DFT results

| crystal | space group | system | method | result |
|---|---|---|---|---|
| monoclinic H₂TeO₄ | P2₁/c | scheme: MBD, parts: layers | HSE06+TS (on r2SCAN+rVV10's structures) | HSE06 exfoliation energy E_exf with TS dispersion correction 24.9 meV/Å² |
| TaO(BO3) | Imma | (103) surface | r2SCAN+rVV10 | surface energy σ 0.8 J/m^2 |
| Ca3Mg2RuO3 | P4/mmm | - | r2SCAN+rVV10, for its lowest face | surface energy 0.77 J/m^2; work function 2.27 eV |
| tetragonal Ba₄BiSc₂O₆ | I4/mmm | - | r2SCAN | ΔEf -3.0 eV/atom |